We ran DFT-PBE on SnPS$_{3}$ (P2$_{1}$/c, no. 14) and found that its theoretical direct gap E$_{g}$,dir is 1.889 eV.
When InGaTe$_{2}$ (P-6m2, no. 187) (biaxial ε$_{∥}$ = +0.8%, (0001) plane) is calculated with PBE+D3(BJ), the a is 4.215 angstrom, the lattice constant c is 17.04 angstrom, the mass per unit volume is 5.571 g/cm³, the mean distance to the closest neighbouring atom is 2.695 angstrom, the distance from tellurium to the closest atom in its first coordination shell is 2.720 angstrom and the distance from Te to its farthest first-shell neighbor is 2.832 angstrom.
We ran PBE+D3(BJ) on TiMoS4 (P-6m2) and found that its mass per unit volume is 4.248 g/cm³, its mean distance to the closest neighbouring atom is 2.408 angstrom, its a is 3.217 angstrom, its lattice constant c is 11.87 angstrom and its mean bond length between the Ti site and its 6 nearest neighbours is 2.404 angstrom.
We ran DFT (LDA) on MoRe3S4Te4 (R3m) and found that its mean atomic volume is 20.7 Å3/atom.
We ran DFT (LDA) on 4H-Cu (P6$_{3}$/mmc, no. 194) (uniaxial strain ∥ [11-20]: +1.5%) and found that its N(E$_{F}$) is 0.306 states/eV per atom, its average Fermi velocity is 9.804 10⁵ m/s, its strain energy per atom is 0.951 meV per atom and its σ$_{uniaxial}$ (tensile > 0) is 2.137 GPa.
We ran DFT (r2SCAN) on Au$_{2}$CuSn$_{3}$ (C2/m, no. 12) and found that its enthalpy of formation is -0.10 eV atom⁻¹.
We ran DFT (r2SCAN) on SrSc$_{2}$B$_{2}$O$_{7}$ (R32, no. 155) (with the lattice vectors of BaSc$_{2}$B$_{2}$O$_{7}$) and found that its mean distance to the closest neighbouring atom is 1.628 angstrom and its mean bond length between the Sr site and its 6 nearest neighbours is 2.673 angstrom.
We ran DFT (r2SCAN) on HfTi$_{5}$N$_{6}$ (P-1, no. 2) (biaxial ε$_{∥}$ = -1.2%, (100) plane) and found that its mean atomic volume is 9.7 Å3/atom.
We ran SevenNet-0 (machine-learned potential) on Mg$_{3}$Cd$_{4}$HgSe$_{8}$ (Pm, no. 6) (biaxial ε$_{∥}$ = -2%, (010) plane) and found that its strain energy per atom is 4.280 meV per atom and its mean biaxial stress (tension positive) is -1.140 GPa.
When Pd$_{2}$NiGa (Pmm2, no. 25) is calculated with DFT-PBEsol, the mean atomic volume is 13.4 Å3/atom.
We ran DFT-PBE on CdZnSeTe (Pm, no. 6) (biaxial ε$_{∥}$ = +2%, (001) plane) and found that its mean atomic volume is 30.2 Å3/atom.
When GaAlSb$_{2}$ (P3m1, no. 156) is calculated with PET-MAD-S 1.6 (machine-learned potential), the mean atomic volume is 29.2 Å3/atom.